With HSE06, we obtain for monoclinic scandium hafnium zirconium oxide (Sc6HfZrO12) in Pm, #6 a density of states N(E) averaged over approximately E_F ± 0.4 eV of 0.056 states/eV per atom and a Sc3ZrO6–Sc3HfO6 mixing energy (P21/m endmembers as reference) of 0.169 meV per atom.

With mBEEF, we obtain for the Mg_In defect (next to 12 In) in cubic YIn7 intermetallic in Fm-3m, #225 (1 in 28) a density of states N(E) averaged over approximately E_F ± 0.4 eV of 0.462 states/eV per atom.

With r2SCAN+SOC, we obtain for tetragonal MgY2Al intermetallic in P4/mmm, #123 a density of states N(E) averaged over approximately E_F ± 0.4 eV of 0.656 states/eV per atom.

Calculations on the La_i⁰ defect in monoclinic Sr2LaRh intermetallic in Cm, #8 (36-atom cell) with HSE06 yield a density of states N(E) averaged over approximately E_F ± 0.4 eV of 0.708 states/eV per atom.

Calculations on the P_i⁰ defect in tetragonal Al2 N1 P1 in P-4m2, #115 (32-atom cell) with HSE06 (remark: doubtful: the average over energy may be far from the value at the Fermi level itself, and can even change the other way) yield a density of states N(E) averaged over approximately E_F ± 0.4 eV of 0.099 states/eV per atom.

Calculations on the Cu_Ag defect (5-fold site) in tetragonal Ba2Ag3GaAl4 intermetallic in P-4m2, #115 (6.67% Cu) with r2SCAN yield a density of states N(E) averaged over approximately E_F ± 0.4 eV of 0.525 states/eV per atom.

With r2SCAN, we obtain for Cl substituting for S in PtPS in P213 (1 in 16) a density of states N(E) averaged over approximately E_F ± 0.4 eV of 0.416 states/eV per atom.

Calculations on tetragonal RuPtNi2Al4 intermetallic in P4/mmm, #123 with r2SCAN yield a density of states N(E) averaged over approximately E_F ± 0.4 eV of 0.366 states/eV per atom.

With r2SCAN, we obtain for the Ni_Rh defect in cubic ScRhCuAl intermetallic in F-43m, #216 (1 in 8) a density of states N(E) averaged over approximately E_F ± 0.4 eV of 0.513 states/eV per atom.

Calculations on monoclinic Ta6W intermetallic in C2/m, #12 with BEEF-vdW yield a density of states N(E) averaged over approximately E_F ± 0.4 eV of 1.163 states/eV per atom.

With vdW-DF2, we obtain for the Ti_Ni⁰ defect in tetragonal TiNiAl2 intermetallic in P4/mmm, #123 (32-atom cell) a density of states N(E) averaged over approximately E_F ± 0.4 eV of 0.641 states/eV per atom.

With HSE06+D3(BJ), we obtain for the Se_Ta⁰ defect (site 2 of 2) in trigonal S1 Se7 Ta2 W2 in P3m1, #156 (36-atom cell) a density of states N(E) averaged over approximately E_F ± 0.4 eV of 0.176 states/eV per atom.

With r2SCAN+SOC, we obtain for the Ru_Mo defect in rhombohedral C4 Mo1 N1 Ti4 in R-3m, #166 (1 in 4) a density of states N(E) averaged over approximately E_F ± 0.4 eV of 0.290 states/eV per atom.

Calculations on cubic zinc lead silicide (Zn5Pb3Si4) in P-43m, #215 with rSCAN yield a density of states N(E) averaged over approximately E_F ± 0.4 eV of 0.330 states/eV per atom.

Calculations on Zr substituting for Ti in Ti2Co3Ni in R-3m (1 in 8) with HSE06 (remark: doubtful: the cell isn't fully relaxed) yield a density of states N(E) averaged over approximately E_F ± 0.4 eV of 0.502 states/eV per atom, an electron spin polarization in an energy window around E_F of -16.30 %, a net μ_spin per cell of 9.818 μ_B and a maximum site-projected spin moment of 1.971 μ_B.

Calculations on the Br_Se defect in orthorhombic N1 Se1 Ti3 in Cmcm, #63 (1 in 6) with MS-PBEl yield a density of states N(E) averaged over approximately E_F ± 0.4 eV of 0.600 states/eV per atom.